Computed values

Within PBEsol, Heusler Pd2HfAl (#225) is found to have a ΔH_f of -0.8 eV atom⁻¹.